Simulation summary

Crystal & Symmetry & Method & Remark & Result & measured \\
\hline
I$\bar{4}$2d CuGaS$_{2}$(101) with a Pmn2$_{1}$ Ag$_{3}$PS$_{4}$(010) overlayer & - & r2SCAN+rVV10 with HSE06 band edges & - & E$_{v}$(Ag$_{3}$PS$_{4}$) - E$_{v}$(CuGaS$_{2}$) -0.0208 eV; E$_{c}$(Ag$_{3}$PS$_{4}$) - E$_{c}$(CuGaS$_{2}$) 0.0917 eV & - \\
Fm$\bar{3}$m GeTe(100) with a Fm$\bar{3}$m RbH(100) overlayer & - & r2SCAN+rVV10 with HSE06 band edges & - & E$_{v}$(RbH) - E$_{v}$(GeTe) -0.628 eV; E$_{c}$(RbH) - E$_{c}$(GeTe) 2.99 eV & - \\
RuO2 on GaAs(110) & - & r2SCAN with HSE06 band edges & this method failed a lab check: a barrier's change between two contacts on one III–V crystal; this method failed a lab check: a barrier's change between two nitrides or other such compounds on Si or Ge & Schottky barrier to the conduction band 0.933 eV; Schottky barrier to the valence band 0.293 eV & RuO2 on GaAs: Schottky barrier for electrons = 0.7 eV (n-type) \\
Nb$_{3}$GaC & No. 63 & r²SCAN & - & total magnetic moment per atom 0.0 Bohr magnetons per atom & - \\
Au(111) deposited on Sc$_{2}$O$_{3}$(110) & - & r2SCAN+rVV10 & this method failed a lab check: a work of adhesion's change between two substrates & ideal work of separation 0.910 J/m2; work of adhesion (capped at twice the metal surface energy) 0.914 J/m2; wetting angle θ 105 deg & - \\
ZnBe$_{2}$Se$_{3}$ & No. 9 & HSE & - & theoretical E$_{g}$^dir 3.83 eV; theoretical band gap in the presence of spin-orbit coupling 3.40 eV & - \\
P6$_{3}$/mmc WSe$_{2}$(0001) with a R$\bar{3}$m CaCN$_{2}$(11$\bar{2}$0) overlayer & - & r2SCAN+rVV10 with HSE06 band edges & - & E$_{v}$(CaCN$_{2}$) - E$_{v}$(WSe$_{2}$) -0.0340 eV; E$_{c}$(CaCN$_{2}$) - E$_{c}$(WSe$_{2}$) 3.40 eV & - \\
P$\bar{3}$m1 Li$_{2}$CeP$_{2}$(0001) deposited on P6$_{3}$/mmc YSF(0001) & - & r2SCAN+rVV10 & - & ideal work of separation 0.987 J/m2; minimum distance across the interface d$_{min}$ 1.77 angstrom; interface dipole potential step ΔV -2.06 eV & - \\
F$\bar{4}$3m InAs(110) with an I$\bar{4}$2d AgGaS$_{2}$(101) overlayer & - & r2SCAN+rVV10 with HSE06 band edges & - & E$_{v}$(AgGaS$_{2}$) - E$_{v}$(InAs) -0.693 eV; E$_{c}$(AgGaS$_{2}$) - E$_{c}$(InAs) 1.29 eV & - \\
P6$_{3}$/mmc Re(0001) deposited on P3$_{2}$21 SiO$_{2}$(01$\bar{1}$1) & - & r2SCAN+rVV10 & this method failed a lab check: work of separation & ideal work of separation 1.54 J/m2 & - \\
Pnma SrHfO$_{3}$(001) with a R$\bar{3}$m Ba$_{3}$V$_{2}$O$_{8}$(01$\bar{1}$2) overlayer & - & r2SCAN+rVV10 with HSE06 band edges & - & E$_{v}$(Ba$_{3}$V$_{2}$O$_{8}$) - E$_{v}$(SrHfO$_{3}$) -0.406 eV; E$_{c}$(Ba$_{3}$V$_{2}$O$_{8}$) - E$_{c}$(SrHfO$_{3}$) -0.806 eV & - \\
P6$_{3}$/mmc V$_{2}$AlC(10$\bar{1}$0) deposited on Pnma LaAsTe(101) & - & r2SCAN+rVV10 & this method failed a lab check: work of separation & ideal work of separation 1.38 J/m2 & - \\
C2/m Nb$_{2}$Se(001) deposited on P6/mmm MgB$_{2}$(10$\bar{1}$1) & - & r2SCAN+rVV10 & - & ideal work of separation 1.49 J/m2; minimum distance across the interface d$_{min}$ 2.21 angstrom; work function of Nb$_{2}$Se minus that of MgB$_{2}$ 0.0619 eV & - \\
P4$_{3}$2$_{1}$2 SiO$_{2}$(101) with a Cmce BaSiN$_{2}$(010) overlayer & - & r2SCAN+rVV10 with HSE06 band edges & - & E$_{v}$(BaSiN$_{2}$) - E$_{v}$(SiO$_{2}$) 3.57 eV; E$_{c}$(BaSiN$_{2}$) - E$_{c}$(SiO$_{2}$) 0.115 eV & - \\
YNi$_{4}$P$_{3}$ & No. 123 & r²SCAN & - & theoretical density 6.61 g cm⁻³; decomposition energy ΔE$_{d}$ (compound minus competing phases) 23 meV atom⁻¹; E$_{coh}$ 4.97 eV per atom; electronic DOS g(E$_{F}$) 0.56 per eV per atom & - \\
Im$\bar{3}$m Na(110) deposited on Pm$\bar{3}$m YZn(110) & - & r2SCAN+rVV10 & - & ideal work of separation 0.979 J/m2; minimum distance across the interface d$_{min}$ 3.15 angstrom; work function of Na minus that of YZn -0.803 eV & - \\
F$\bar{4}$3m AlAs(110) with a C2/m MgV$_{2}$O$_{6}$(001) overlayer & - & r2SCAN+rVV10 with HSE06 band edges & - & E$_{v}$(MgV$_{2}$O$_{6}$) - E$_{v}$(AlAs) -2.86 eV; E$_{c}$(MgV$_{2}$O$_{6}$) - E$_{c}$(AlAs) -0.857 eV & - \\
Pm$\bar{3}$m KMgF$_{3}$(100) with an I4$_{1}$/a SrZnF$_{4}$(001) overlayer & - & r2SCAN+rVV10 with HSE06 band edges & - & E$_{v}$(SrZnF$_{4}$) - E$_{v}$(KMgF$_{3}$) -0.961 eV; E$_{c}$(SrZnF$_{4}$) - E$_{c}$(KMgF$_{3}$) -3.10 eV & - \\
P4/mmm FePd(100) deposited on P2$_{1}$/c Pt$_{5}$Se$_{4}$(001) & - & r2SCAN+rVV10 & - & ideal work of separation 2.25 J/m2; minimum distance across the interface d$_{min}$ 2.66 angstrom; work function of FePd minus that of Pt$_{5}$Se$_{4}$ -1.32 eV & - \\
Im-3m Ta(111) on R-3m RbTmS2(0001), fit 2 & - & r2SCAN+rVV10 & - & minimum distance across the interface d$_{min}$ 3.78 angstrom; interface dipole potential step ΔV 2.17 eV & - \\
Cu/SiGe(001) Schottky junction & - & r²SCAN & - & interfacial energy 1.00 J/m2 & - \\
I4/mmm NbPd$_{3}$(001) deposited on Pnma SrNbO$_{3}$(010) & - & r2SCAN+rVV10 & - & ideal work of separation 3.32 J/m2; minimum distance across the interface d$_{min}$ 2.16 angstrom; work function of NbPd$_{3}$ minus that of SrNbO$_{3}$ 2.76 eV & - \\
C2/c CaAl$_{4}$O$_{7}$(11$\bar{1}$) with a P6$_{3}$/m Ba$_{4}$Ta$_{2}$O$_{9}$(0001) overlayer & - & r2SCAN+rVV10 with HSE06 band edges & - & E$_{v}$(Ba$_{4}$Ta$_{2}$O$_{9}$) - E$_{v}$(CaAl$_{4}$O$_{7}$) 0.710 eV; E$_{c}$(Ba$_{4}$Ta$_{2}$O$_{9}$) - E$_{c}$(CaAl$_{4}$O$_{7}$) 0.430 eV & - \\
CoAl(110) deposited on corundum-type Al$_{2}$O$_{3}$(11$\bar{2}$0) & - & r2SCAN+rVV10 with HSE06 band edges & - & Schottky barrier to the conduction band 3.41 eV & - \\